Calculated properties

- a single Co adatom on Cu(111) with Mo in a quarter of its top layer: transition-state theory on r²SCAN+rVV10 with PBEsol's prefactor (remark: not checked against measurements; functionals disagree on its spin; the added element's arrangement is assumed; only a scale, as the barrier is under 3 kT) rate constant k$_{hop}$(25 °C) per path, easiest direction 1.8e+11 s⁻¹, rate constant k$_{hop}$(100 °C) per path, easiest direction 3e+11 s⁻¹, rate constant k$_{hop}$(250 °C) per path, easiest direction 5.6e+11 s⁻¹, rate constant k$_{hop}$(400 °C) per path, easiest direction 7.9e+11 s⁻¹
- single Fe adatom on diamond(111):H with every top C atom bearing one H: transition-state theory on rev-vdW-DF2 (remark: the same calculation in r2SCAN+rVV10 missed its lab check on barriers; the prefactor is assumed, and may be tenfold off; only a scale, as the barrier is under 3 kT) rate constant k$_{hop}$(25 °C) per path, easiest direction 6e+12 s⁻¹, rate constant k$_{hop}$(100 °C) per path, easiest direction 7.5e+12 s⁻¹, rate constant k$_{hop}$(250 °C) per path, easiest direction 1.1e+13 s⁻¹, rate constant k$_{hop}$(400 °C) per path, easiest direction 1.4e+13 s⁻¹